First-principles data

Task: estimate the r2SCAN+SOC result for the Y2Pt3Cu (10-10) surface (#194) (film thickness 4.7 Å) (remark: doubtful: it includes the strain energy of another functional's geometry).
Answer: surface energy per unit area 1.59 J/m^2

Q: What does MS-PBEl give for the (101) surface of NbAu4 (I4/m) (10.5 Å film)?
A: The E_vac − EF is 5.07 eV.

Q: What does DFT (r2SCAN) give for Mo2CSi (P-6m2)?
A: The lattice parameter a is 2.979 angstrom and the cell parameter along the c axis is 6.496 angstrom.

Q: What does hybrid DFT (HSE06) give for a neutral V(Sn) center in NaBaAgSnS4 (#82) (32-atom supercell)?
A: The calculated widest gap in the density of states around EF is 1.106 eV, the calculated HOMO-LUMO gap is 0.829 eV, the net spin magnetic moment per cell is 4 Bohr magnetons and the largest local spin magnetic moment μ_spin is 0.335 Bohr magnetons.